First-principles data

Compound & Case & Theory & Remark & Result \\
\hline
gaseous tetrakis(ethylmethylamido)zirconium (Zr(NEtMe)4) & Zr atom (bonded to 4 N), isolated molecule & r2SCAN+rVV10 & - & minimum Zr–N bond length 2.05 angstrom; maximum Zr–N bond length 2.07 angstrom \\
amorphous HfO2 with 6.7 OH per nm² & Zr atom (bonded to 4 N, and to O of the surface) of intact adsorbed Zr(NMe2)4, coverage 0.84 per nm² & r2SCAN+rVV10 & one small patch, and a learned potential made the glass; at best metastable, as a reacted form is lower; a bond of the surface opens & minimum Zr–N bond length 2.06 angstrom; maximum Zr–N bond length 2.29 angstrom; r(Zr_ads–O_surf) 2.16 angstrom; Δz above the uppermost heavy atom of the adsorbate-free surface 1.8 angstrom \\
bare NiAl(110) surface & Zr atom (bonded to 4 N, and to Ni of the surface) of intact adsorbed Zr(NMe2)4, coverage = 1.08/nm2 & r2SCAN+rVV10 & - & minimum Zr–N bond length 2.05 angstrom; maximum Zr–N bond length 2.37 angstrom; r(Zr_ads–Ni_surf) 2.70 angstrom; Δz above the uppermost heavy atom of the adsorbate-free surface 2.6 angstrom \\
CH$_3$-terminated amorphous SiO$_2$ (4.1 Si-CH$_3$ nm⁻²) & Zr atom (in a molecule with no bond to the surface; bonded to 3 N and 5 C) of intact adsorbed ZrCp(NMe2)3, coverage = 0.69/nm2 & r2SCAN+rVV10 & one small patch, and a learned potential made the glass & minimum Zr–N bond length 2.06 angstrom; maximum Zr–N bond length 2.07 angstrom; minimum Zr–C bond length 2.58 angstrom; maximum Zr–C bond length 2.61 angstrom; Δz above the uppermost heavy atom of the adsorbate-free surface 2.1 angstrom \\
Mo(110), with half a layer of O in threefold hollows (2×1) & Zr atom (in C9H17N2Zr; bonded to 2 N and 5 C, and to 2 O of the surface) of reacted ZrCp(NMe2)3 (split into C9H17N2Zr (on Mo and O) and C2H6N (on Mo)), coverage 0.89 per nm² & r2SCAN+rVV10 & other products may be lower & minimum Zr–N bond length 2.09 angstrom; maximum Zr–N bond length 2.23 angstrom; minimum Zr–C bond length 2.53 angstrom; maximum Zr–C bond length 2.62 angstrom; shortest Zr(adsorbate)–O(surface) bond length 2.18 angstrom; Zr-O bond length to surface (max) 2.22 angstrom \\